DFT results

O vacancy in the near-interface region of the SiO2/4H-SiC stack with polar interfaces, model 3, 0.6 Å into the amorphous SiO2 from interface 1, the Si face, (0001), of 4H-SiC against SiO2, total charge 0, reaction: Si-Si + H2 → Si-H + H-Si | HSE06 (remark: one path at one site in one model; not checked against measurements) | energy change from the isolated neutral site and gaseous H2 to the initial state 0.01 eV | saddle-point energy relative to the neutral site and H2 at infinite separation 2.67 eV | EFS − E(site⁰) − E(H2, gas) 1.34 eV
near-interface Hf-O bond (regular, non-defective) in the HfO2/InAs(001) stack with the In-terminated substrate, 3.2 Å into the amorphous HfO2 from interface 1, the upper cation-terminated (001) face of InAs against HfO2, total charge 0, reaction: among the atoms of Hf-O + H2, a step that breaks In-O, In-O, O-Hf, O-Hf, Hf-O and H-H and forms In-O, In-H, O-Hf, O-H, O-Hf, Hf-O and Hf-O | HISS (remark: one path at one site in one model; not checked against measurements) | energy change from the isolated neutral site and gaseous H2 to the initial state 0.36 eV | EFS − E(site⁰) − E(H2, gas) 0.77 eV
intact Ga–O bond close to the HfO2/GaN(0001) interface, 0.0 Å into the GaN from interface 1, the Ga face, (0001), of GaN against HfO2, total charge 0, reaction: among the atoms of Ga-O + H2, a step that breaks O-Hf, O-Hf, Hf-O, Hf-O, Hf-H, Hf-O, O-Hf and H-H and forms O-H, O-Hf, Hf-O, O-Hf, Hf-O, Hf-O, Hf-H and Hf-O | HISS (remark: one path at one site in one model; may include a change elsewhere in the stack; not checked against measurements) | energy change from the isolated neutral site and gaseous H2 to the initial state 1.02 eV | EFS − E(site⁰) − E(H2, gas) 0.83 eV
regular Si-N bond near the interface of nitrided SiO2 on Si(110), 0.2 Å into the amorphous SiO2 from interface 1, total charge 0, reaction: Si-N + H2 → Si-H + H-N | HSE06 (remark: one path at one site in one model; may include a change elsewhere in the stack; not checked against measurements) | energy change from the isolated neutral site and gaseous H2 to the initial state 1.11 eV | saddle-point energy relative to the neutral site and H2 at infinite separation 2.18 eV | EFS − E(site⁰) − E(H2, gas) 0.30 eV
V_O near the SiO2/GaN interface on the polar faces of GaN, 5.5 Å into the amorphous SiO2 from interface 2, the N face, (000-1), of GaN against SiO2, total charge 0, reaction: Si-Si + H2 → Si-H + H-Si | RPBE (remark: one path at one site in one model; may include a change elsewhere in the stack; not checked against measurements) | energy change from the isolated neutral site and gaseous H2 to the initial state 0.16 eV | saddle-point energy relative to the neutral site and H2 at infinite separation 1.89 eV | EFS − E(site⁰) − E(H2, gas) -1.14 eV
O vacancy near the a-Al2O3/ZnO(11-20) interface, 5.3 Å into the amorphous Al2O3 from interface 1, total charge 0, reaction: the O vacancy + H2 → 2 H on its cations | r2SCAN+rVV10 (remark: one path at one site in one model; not checked against measurements) | energy change from the isolated neutral site and gaseous H2 to the initial state 0.26 eV | saddle-point energy relative to the neutral site and H2 at infinite separation 0.91 eV | EFS − E(site⁰) − E(H2, gas) -0.88 eV
pristine Hf-O bond near the interface of a monoclinic HfO2(001) layer on amorphous SiO2, 0.1 Å into the monoclinic HfO2 from interface 2, total charge 0, reaction: among the atoms of Hf-O + H2, a step that breaks Si-O and H-H and forms Si-H, Si-O and O-H | r2SCAN (remark: one path at one site in one model; not checked against measurements) | energy change from the isolated neutral site and gaseous H2 to the initial state 0.00 eV | EFS − E(site⁰) − E(H2, gas) 1.41 eV
O vacancy near an interface of the HfO2/SiO2/Si(110) stack, 0.4 Å into the amorphous SiO2 from interface 3, the second interface of SiO2 with HfO2, total charge 0, reaction: Si-Si + H2 → Si-H + H-Si | r2SCAN (remark: one path at one site in one model; the reactants have a lower arrangement; not checked against measurements) | energy change from the isolated neutral site and gaseous H2 to the initial state 0.31 eV
an O vacancy near the interface of Al2O3 on As-terminated In0.5Ga0.5As(001), 5.2 Å into the amorphous Al2O3 from interface 1, the upper As-terminated (001) face of In0.5Ga0.5As against Al2O3, total charge 0, reaction: the O vacancy + H2 → 2 H on its cations | HSE06 (remark: one path at one site in one model; not checked against measurements) | energy change from the isolated neutral site and gaseous H2 to the initial state 0.61 eV | saddle-point energy relative to the neutral site and H2 at infinite separation 1.00 eV | EFS − E(site⁰) − E(H2, gas) -0.84 eV